Al2Zr5C3 in R-3m, #166
functional: PBEsol
density ρ: 5.598 g/cm^3
average nearest-neighbor distance ⟨d_NN⟩: 2.425 Å
cell parameter a: 3.303 Å
c lattice constant: 51.45 Å
average first-shell bond length around the Zr site: 2.297 Å

Sn3CdSe4 in P4mm, #99
functional: rev-vdW-DF2
density ρ: 6.042 g/cm^3
average nearest-neighbor distance ⟨d_NN⟩: 2.795 Å
cell parameter a: 7.382 Å
c lattice constant: 3.956 Å
mean distance d_avg of the 4 nearest atoms from the Se site: 2.876 Å

RhSrBaO4 in I4mm, #107
functional: PBE
density ρ: 6.233 g/cm^3
average nearest-neighbor distance ⟨d_NN⟩: 2.190 Å
cell parameter a: 3.986 Å
c lattice constant: 13.14 Å
mean distance d_avg of the 6 nearest atoms from the Rh site: 2.024 Å

WN in P63/mmc, #194
functional: PBEsol
density ρ: 16.36 g/cm^3
average nearest-neighbor distance ⟨d_NN⟩: 2.173 Å
cell parameter a: 2.877 Å
c lattice constant: 5.603 Å
mean distance d_avg of the 6 nearest atoms from the W site: 2.173 Å
measured: WN (phase not stated): density = 15940 kg/m³

rock-salt SnTe in Fm-3m
functional: PBEsol
density ρ: 6.612 g/cm^3
average nearest-neighbor distance ⟨d_NN⟩: 3.139 Å
cell parameter a: 6.278 Å
mean distance d_avg of the 6 nearest atoms from the Te site: 3.139 Å
measured: density = 6.45 g/cm³ (298 K), a = 6.313 Å (300 K)

NbLiNa2O4 in P-6m2, #187
functional: PBE
density ρ: 3.356 g/cm^3
average nearest-neighbor distance ⟨d_NN⟩: 2.048 Å
cell parameter a: 3.515 Å
c lattice constant: 9.703 Å
mean distance d_avg of the 5 nearest atoms from the Nb site: 1.966 Å

B2 CsBr, -1.2% equibiaxial strain in (110)
functional: PBEsol
density ρ: 4.688 g/cm^3
average nearest-neighbor distance ⟨d_NN⟩: 3.634 Å
shortest Br nearest-neighbour distance: 3.634 Å
distance from Br to its farthest first-shell neighbor: 3.684 Å
strain component in the direction normal to (110): 0.831 %
measured: unstrained CsBr (CsCl type, Pm-3m): density = 4.44 g/cm³ (293 K)

PtVS2Se2 in P3m1, #156
functional: rev-vdW-DF2
density ρ: 6.688 g/cm^3
average nearest-neighbor distance ⟨d_NN⟩: 2.438 Å
cell parameter a: 3.534 Å
c lattice constant: 10.75 Å
mean distance d_avg of the 6 nearest atoms from the V site: 2.472 Å

AlBN2 in P-6m2, #187
functional: r2SCAN+rVV10
density ρ: 2.463 g/cm^3
average nearest-neighbor distance ⟨d_NN⟩: 1.654 Å
cell parameter a: 2.864 Å
c lattice constant: 6.244 Å
mean distance d_avg of the 3 nearest atoms from the Al site: 1.654 Å

SnTl4S4 in P-43m, #215
functional: PBEsol
density ρ: 6.880 g/cm^3
average nearest-neighbor distance ⟨d_NN⟩: 2.747 Å
cell parameter a: 6.357 Å
mean distance d_avg of the 7 nearest atoms from the Tl site: 3.246 Å
measured: SnTl4S4 (monoclinic): density = 6.89 g/cm³

HfZnF6 in Fm-3m, #225
functional: PBE
density ρ: 4.432 g/cm^3
average nearest-neighbor distance ⟨d_NN⟩: 2.015 Å
cell parameter a: 8.125 Å
mean distance d_avg of the 6 nearest atoms from the Zn site: 2.053 Å

WZrS2Se2 in Pm, #6
functional: PBE+D3(BJ)
density ρ: 6.660 g/cm^3
average nearest-neighbor distance ⟨d_NN⟩: 2.514 Å
cell parameter a: 5.858 Å
cell length b: 3.389 Å
c lattice constant: 12.49 Å
β (conventional cell): 90.01 degrees